Computed values

We ran PET-MAD (a learned potential, grain ang: 22, relaxed ang: 14) on a Σ27(552) grain boundary in Mo and found that its grain boundary formation energy is 1.958 J m⁻² and its excess volume per unit area is 0.245 Å. When the Σ19(331) boundary in copper is calculated with HSE06 (on a learned potential's structure, mesh ang: 22), the grain boundary formation energy is 0.792 J m⁻². When a grain boundary on the (21-30) plane in Ru is calculated with r2SCAN (on a learned potential's structure, mesh ang: 46), the grain boundary formation energy is 1.95 J m⁻².